DFT results

clean Si(001)-2×1, reaction BH3(g) → BH2* + H* (dissociative adsorption) at neighbouring atoms of two dimers in one row (bare Si and bare Si), 2.36 nm² cell; r2SCAN+rVV10 (remark: the saddle covers only a later part of the step); ΔZPE‡ (transition state minus adsorbed state): -0.07 eV; zero-point vibrational contribution to the energy of the activated complex, relative to the separated reactants: 0.03 eV
InGaZnO₄ in the amorphous phase, O atom (neighbours Ga at 1.86 Å (which has 4 O), Zn at 1.97 Å (4 O), In at 2.10 Å (4 O); 3.23 Å from the defect) at an O vacancy (charge +1; the missing O was bonded to 2 In and 1 Ga; nearest metals In at 2.1 Å, In at 2.2 Å, Ga at 3.0 Å, In at 3.2 Å and Ga at 3.5 Å); HSE06 on r2SCAN geometries (remark: a learned potential made the glass; it may ionize in a larger cell; this form is never the stable one in HSE06); Ns↑ − Ns↓ in the atom's PAW sphere: 0.005 electrons; spin-up minus spin-down p occupancy of the atom's PAW sphere: 0.050 electrons
the Al vacancy on Zr-terminated P6/mmm Zr4Al3(10-10), ideal cut, lowest-energy termination; RPBE (remark: not checked against measurements; its lowest form is Zr vacancy plus Zr on Al's site; uses lower magnetic states in which it wasn't relaxed); effective formation energy at 300 °C relative to the stoichiometric bulk crystal: 0.78 eV
amorphous Ga-Zn oxide (Ga:Zn = 1:2), Zn atom (bonded to 5 O at 2.00 to 2.17 Å), defect-free, quenched sample 2; LAK on r2SCAN geometries (remark: such values missed their lab check; a learned potential made the glass); nuclear quadrupole coupling constant C_Q of ⁶⁷Zn: 27.0 MHz
freestanding ZrO₂ membrane with (100) faces and 6 cation layers, derived from the monoclinic P21/c polymorph, each face with 1 O exchanged for NH per 28 Å²; r2SCAN+rVV10 (remark: not checked against measurements); vertical distance from cation layer 1 to cation layer 2, counted from the surface and averaged over the upper and lower faces: 2.143 angstrom; vertical distance from cation layer 2 to cation layer 3, counted from the surface and averaged over the upper and lower faces: 2.793 angstrom; vertical distance from cation layer 3 to cation layer 4, counted from the surface and averaged over the upper and lower faces: 2.256 angstrom
TiN(111), with a full layer of F in the places of the next N versus amorphous SiO2 with 4.1 OH per nm², initial uptake of tricarbonyl(trimethylenemethane)ruthenium after the inhibitor (dimethylamino)trimethylsilane (100 Pa; a layer with a one-molecule gap in each cell wherever it stays), under 10 Pa of precursor; transition-state theory on r2SCAN+rVV10 (no better than guessing on published processes) (remark: this method missed its lab check on sticking probabilities; first steps on ideal surfaces, not a film's selectivity; one patch of a glass that a learned potential made; the reference surface relaxed to a lower form; the slab has a lower form; this approach missed its lab check on selectivity; uptake on F-covered TiN may be too high; uptake on SiO2 is rough); log10 of the uptake rate on F-covered TiN over that on SiO2 (150 °C): -3.6
Heusler AlNbRu₂; r²SCAN (remark: not checked against measurements; it has a gap in HSE06, so may be no metal); ρ₀ × λ, isotropic constant electron mean free path: 223 ×10⁻¹⁶ Ω m²
4H-silicon carbide, C-site Cl (Cl_C), polytype 4H, site C_h, q = +3, N_def = 1E20 cm^-3, carrier scattering excluded, direction-averaged; r2SCAN + T-matrix and Boltzmann transport (remark: this method missed its lab check on dopants that give free carriers; the defect's scattering is probably a little low); κL (300 K, boundary MFP 20 nm): 23.9 W/(m·K); κL (300 K, boundary MFP 100 nm): 50.5 W/(m·K); κL (300 K, boundary MFP 1000 nm): 103 W/(m·K)